First-principles data

- Ta(NH)F3* → TaNF3* + H* on the N-terminated ε-TaN(10-11) surface: r²SCAN+rVV10//rev-vdW-DF2 (remark: the same calculation in rev-vdW-DF2 missed its lab check) activation energy (Ea) relative to the adsorbed reactant state 0.92 eV
- single Li atom on free-standing ML 1H-WS2 with an in-plane S divacancy, both vacancies in the top face at adjacent sites, where the adatom comes to rest after approaching the upper face: r²SCAN+rVV10 net atomic charge of Li from Bader analysis 0.91 e, Hirshfeld atomic spin moment, Li 0.01 Bohr magnetons, total magnetisation 1 Bohr magnetons, nearest-neighbour Li–W distance 2.89 angstrom
- clean molybdenum (110) surface, reaction [C5H13O2Si]* + Ru(EtCp)2 → EtCp* + [C5H13O2Si]Ru(EtCp)* (Ru(EtCp)2 = bis(ethylcyclopentadienyl)ruthenium) at a full inhibitor layer of trimethoxy(propyl)silane (bound by Si(nPr)(OMe)3 → SiC5H13O2* + CH2O* + ½ H2; 2.0 per nm²), lateral cell area 1.54 nm², under 10 Pa of gas: transition-state theory on rev-vdW-DF2//r²SCAN+rVV10 (remark: not checked against measurements; from a constrained structure, not a true saddle; the final products' energy is unknown; with estimated vibrations) lg(r_net / s⁻¹) per site, competing pathways excluded, T = 150 °C -40.3, lg(r_net / s⁻¹) per site, competing pathways excluded, T = 250 °C -32.9, lg(r_net / s⁻¹) per site, competing pathways excluded, T = 350 °C -27.8
- adsorbate-free Co(0001), surface Co atom (bonded to 9 Co, and to Cl of the adsorbate; 0.1 Å above the adsorbate-free surface's top heavy atom; one of 6 alike) beside reacted BCl3 (split into BCl (on Co) and 2 × Cl (on Co)), areal coverage of 1.19 per square nanometer: PBEsol ΔSCF on r²SCAN+rVV10 geometries (remark: its lab check passed, but had no case like this; its calibration, in a metal, may not carry over; other products may be lower; about the mean of a spin-split line) Co 2p3/2 XPS peak position on a Fermi-referenced binding-energy scale calibrated with one measured line 778.15 eV
- clean tungsten (110) surface, reaction HfCp(NMe2)3 → C11H22HfN3* + H* (by C-H scission; HfCp(NMe2)3 = (cyclopentadienyl)tris(dimethylamido)hafnium) at a full inhibitor layer of CF3COOH (bound by CF3COOH → C2OF3* + O* + ½ H2; 3.4 per nm²), less one molecule per cell,, lateral cell area 1.48 nm², under 10 Pa of gas: transition-state theory on optB88-vdW//r²SCAN+rVV10 (remark: not checked against measurements; with estimated vibrations) log10 of the reaction probability per impingement at T = 250 °C 0.0
- clean TiN(100) surface, reaction triazole → C2H3N3* (with its ring open; triazole = 1,2,4-triazole), surface cell area 1.16 nm²: RPBE//r²SCAN+rVV10 (remark: r2SCAN+rVV10 missed its lab check on barriers) ETS relative to the separated reactants 1.21 eV
- wurtzite ZnO containing 33.3 at.% magnesium relative to total cations, (0001) thin film under 0% biaxial strain, one quasirandom Zn32Mg16O48 supercell: HSE06 on r²SCAN+rVV10 geometries (remark: this method missed its lab check) theoretical E_gap (counting any defect levels) 3.34 eV
- Hf0.25Zr0.75O2 in the polar orthorhombic phase (space group Pca2_1, No. 29) with uncompensated V_O on 3.12% of O sites, fully relaxed (zero stress), one Zr24Hf8O62 SQS realization, single ferroelectric domain, Voigt axes 1 ∥ long lattice vector and 3 ∥ P counted from fluorite: PBEsol (remark: not checked against measurements) piezo coefficient d33 -4.1 pm/V, piezo coefficient d31 -1.5 pm/V, piezo coefficient d32 -2.5 pm/V, piezo coefficient d15 -2.7 pm/V, piezo coefficient d24 8.9 pm/V, d33,f (clamped film, along c) -5.52 pm/V
- 9R Li (R-3m): PBEsol (remark: not checked against measurements) Fermi surface area (both spin channels included) 31.8 Å⁻², average Fermi velocity 8.33 ×10⁵ m/s, density of states at the Fermi level 0.513 states/(eV atom)
- the gas-phase dissociative electron attachment e⁻ + ClOF → ClF + O⁻: r²SCAN-D4//ωB97X-D3(BJ) (remark: not checked against measurements) Eth (thermochemical, 0 K) 0.55 eV
- Te-substituted Si (Fd-3m, dopant site fraction 3.12%, dopant density 1.5×10²¹ cm⁻³), neutral dopants arranged periodically, fixed undoped r2SCAN cell, without spin-orbit interaction: LAK on r²SCAN geometries (remark: not checked against measurements; the mass is rough, as the band is strongly mixed) ratio of doped to pristine band group velocity at the Fermi level, with supercell folding corrected for 0.96
- C (Fd-3m), Ar(i): HSE06 closest argon–carbon distance, charge state +2 1.60 angstrom, closest argon–carbon distance, charge state +1 1.51 angstrom, closest argon–carbon distance, charge state 0 1.46 angstrom
- (3-aminopropyl)triethoxysilane adsorbed on Si0.5Ge0.5(100)-(2×1), with one H on each dimer atom, undissociated, 0.41 molecules/nm²: RPBE-D3//r²SCAN+rVV10 (remark: not checked against measurements; one random arrangement of the alloy) adsorption energy, negative when adsorption is favourable -0.64 eV
- amorphous multicomponent oxide with In, Ga and Zn cations in a mole ratio of 4:1:1, O atom (bonded to 4 In; 3.41 Å from the defect) at interstitial H (charge +1; as a hydroxyl; nearest metals In at 2.3 Å, In at 2.6 Å, Zn at 2.6 Å, In at 2.6 Å and In at 2.8 Å): r2SCAN (remark: not checked against measurements; a learned potential made the glass; without the cell's charged background, about 0.2 eV higher per unit of positive charge; with the core hole its sign may differ) initial-state O 1s binding energy relative to the average for oxygen in the defect-free film -0.16 eV, initial-state O 1s core-level shift (CLS) from the same atom's binding energy in the pristine structure 0.30 eV
- amorphous Al2O3 with 7.2 OH per nm², reaction O-[C4H12NSi]* + Ru(EtCp)2 → O-Ru(EtCp)* + [C4H12NSi]EtCp (Ru(EtCp)2 = bis(ethylcyclopentadienyl)ruthenium) at a full inhibitor layer of bis(dimethylamino)dimethylsilane (bound by SiMe2(NMe2)2 + H* → SiC4H12N* + C2H7N; 1.8 per nm²), 1.11 nm² cell, gas at 10 Pa: transition-state theory on rev-vdW-DF2//r²SCAN+rVV10 (remark: not checked against measurements; from a constrained structure, not a true saddle; one patch of a glass that a learned potential made; the final products' energy is unknown; the slab has a lower form; with estimated vibrations) lg(r_net / s⁻¹) per site, competing pathways excluded, T = 150 °C -66.9, lg(r_net / s⁻¹) per site, competing pathways excluded, T = 250 °C -54.6, lg(r_net / s⁻¹) per site, competing pathways excluded, T = 350 °C -46.2
- B in place of one Zr atom 4.3 Å below the Si-terminated ZrSi2(021) surface, axes c < a < b, B relaxes off the site: rev-vdW-DF2 (remark: this method missed its lab check on pure metals; metastable, as a structure with a displaced host atom lies lower; reference state: a host atom moved far off its site; reference state: metastable, as the impurity lies lower away from the site) impurity segregation energy, E(this site) − E(same site type 4.6 Å deep) -0.44 eV
- F at an interstitial site in a-Ga2O3, fluoride site in the -1 state, F bound to 2 Ga (2.05, 2.05 Å), EF at the CB edge, ref. ½F2: DD-PBE0 (remark: a learned potential made the glass; not checked against measurements; one site in one model) defect formation energy, q = -1 -3.90 eV
- initially pristine (10-10) surface of β-Si3N4 in which 1.5 nitrogen atoms per nm² have each been exchanged for 3 Cl, removal of one surface atom as SiCl4(g), 1.32 nm² supercell: HSE06//r²SCAN+rVV10 (remark: not checked against measurements; a rebuilt layer, which a real surface needn't reach; an upper bound) E_rem, lowest value among the sites found, any ligands sourced from the surface 8.82 eV
- amorphous multicomponent oxide with In, Ga and Zn cations in a mole ratio of 4:2:3, O atom (bonded to 3 In; 2.94 Å from the defect) at an O vacancy holding one H (charge -1; as H on metal; the missing O was bonded to 1 In, 1 Ga and 2 Zn; nearest metals In at 1.4 Å, In at 2.1 Å, In at 2.1 Å, Zn at 3.0 Å and Ga at 3.4 Å): r2SCAN (remark: such values missed their lab check; a learned potential made the glass; metals trap two of the electrons, and in HSE06 such forms are almost never as stable as charge +1) ¹⁷O quadrupole coupling C_Q (eQV_zz/h) 4.48 MHz, electric-field-gradient (EFG) asymmetry η 0.29
- otherwise H-covered Ge(110), band of the bend of GeH bonded to three Ge (6 modes per cell) at the reacting site after the step H2S(g) → SH* + H* (at two bonded surface atoms (bare Ge and bare Ge)), 1.4 nm² cell: PBEsol (remark: the product may have lower forms) harmonic band position averaged over modes with intensities as weights 532 cm-1
- amorphous SiBCN with 8% H (modelled as Si28B24N54C8H10), reaction B-N + HF → B-F + H-N of one molecule with one B-N bond, at one 1.43 Å bond picked as typical, with the attacked B bonded to 3 N, and the leaving N to 3 B at angles of 111° and 123° to the bond: PBE0-D3(BJ) on r²SCAN+rVV10 geometries (remark: the same calculation in r2SCAN+rVV10 missed its lab check on reaction energies; the glass is a bond-switching model; this glass's gap and easiest reactions may be those of defects; the attacked bond doesn't fully break) net reaction energy E_rxn (reference: molecule in vacuum and empty glass matrix, negative values favorable) -0.06 eV
- Si(100)-2×1 with the dangling bond of every dimer atom saturated by one Cl, etch step (*Si)2(*SiCl)SiCl + HF(g) → (*Si)2SiClF + *SiHCl (HF breaking the Si-Si dimer bond), cell area 1.18 nm²: r²SCAN+rVV10 Si-F distance at the transition state (a bond that the reaction forms) 1.89 Å, Si-H distance at the transition state (a bond that the reaction forms) 1.92 Å, scissile F–H bond length in the transition structure 1.06 angstrom, TS bond distance of the Si–Si bond cleaved in the reaction 2.90 angstrom, TS imaginary frequency (lower bound) 688 cm-1
- wurtzite AlN with 12.5% Be on the cation sublattice compensated by V_N on 4.17% of N sites, σ = 0, single SQS configuration, Al42Be6N46: LDA (remark: the same calculation in r2SCAN+rVV10 missed its lab check) ε∞ (E ⊥ c) 4.46, ε∞ parallel to c 4.68
- stacking fault on (1 1 0) with displacement vector 1/4[1 -1 1] in C11b WSi2: RPBE (remark: not checked against measurements) stacking fault energy 0.467 J/m²
- bixbyite In2O3 (Ia-3), As(In), charge state +2, at the In site with 6 O neighbors at 2.18 Å: r2SCAN (remark: such values missed their lab check, which had only other elements) In 3d binding-energy shift from the defect-free crystal in the initial-state approximation (average of 6 atoms 3.3 Å from the defect center) 0.86 eV, In 3d binding-energy shift from the defect-free crystal in the initial-state approximation (average of 3 atoms 3.8 Å from the defect center) 0.71 eV
- amorphous multicomponent oxide with In, Ga and Zn cations in a mole ratio of 2:1:1, O atom (bonded to 1 In and 2 Ga; 3.36 Å from the defect) at an O vacancy holding one H (charge -1; as H on metal; the missing O was bonded to 1 In and 2 Ga; nearest metals Ga at 1.8 Å, In at 2.1 Å, Ga at 2.7 Å, In at 3.2 Å and Zn at 3.3 Å): r2SCAN (remark: not checked against measurements; a learned potential made the glass; it may ionize in a larger cell; metals trap two of the electrons, and in HSE06 such forms are almost never as stable as charge +1; includes a lasting rearrangement of the glass; without the cell's charged background, about 0.2 eV higher per unit of positive charge; with the core hole its sign may differ) initial-state O 1s binding energy relative to the average for oxygen in the defect-free film 0.23 eV, initial-state O 1s core-level shift (CLS) from the same atom's binding energy in the pristine structure 0.09 eV
- thermal ABC-type ALD of Al3Sc (A = ScBr3, B = Al(CH3)3, C = H2) on Al/Sc-terminated Al3Sc(111), doses: 10 Pa for 2 s then 100 Pa for 10 s then 100 Pa for 10 s, with 5 s purges: a mean-field microkinetic model on RPBE//rev-vdW-DF2 (worse than guessing on published processes) (remark: this model missed its lab check; saturation is unsure, as dense layers rebuild the surface; no growth of Al3Sc, with solid C favoured; that may be false, as this functional puts deposition too far uphill; not yet steady) net Al gain per ALD cycle at a substrate temperature of 200 °C 0.060 atoms/nm², net Sc gain per ALD cycle at a substrate temperature of 200 °C 0.042 atoms/nm²
- CF2Br⁺ + Br dissociation pathway of isolated CF2Br2⁺: ωB97M-V//ωB97X-D3(BJ) (remark: not checked against measurements) E_diss at 0 K 0.39 eV
- interstitial O in a stack of amorphous SiO2 between W(110) electrodes with 1.8 more O per nm², 1.2 Å from the electrode's outer plane at interface 1, 8.8×10¹³ per cm²: PBEsol (remark: one site in one model) change in the electrode's Bader electron count caused by the defect -1.03, Bader partial charge of O -1.11 e
- gaseous Ru(C5Me5)(S2CNMe2)(CO), from the crystal with space group P-1, 4 formula units per primitive cell: rev-vdW-DF2 total dipole moment 4.20 D, average Ru-C bond distance 2.165 angstrom, average Ru-S bond distance 2.400 angstrom
- Ru–Ba pair (neutral atoms, isolated), most stable electronic state found, E = 0 for the dissociated atoms: scalar-relativistic PBE0 (remark: not checked against measurements) E_int at R = 0.8 Å 665.6 eV, E_int at R = 0.9 Å 421.4 eV, E_int at R = 1 Å 264.9 eV, E_int at R = 1.1 Å 165.1 eV, E_int at R = 1.2 Å 102.1 eV, E_int at R = 1.3 Å 62.63 eV
- surface reaction CH3C(CH2)O_ads → CH2C(CH2)O_ads + H_ads on single-crystal Ru(10-15): harmonic transition-state theory on rev-vdW-DF2 (remark: this method missed its lab check on barriers) log10 k_fwd (s⁻¹) at 200 °C 8.9, log10 k_fwd (s⁻¹) at 300 °C 9.4, log10 k_fwd (s⁻¹) at 400 °C 9.9, log10 of the reverse reaction rate per site in s⁻¹ at unit coverages and 300 °C 6.5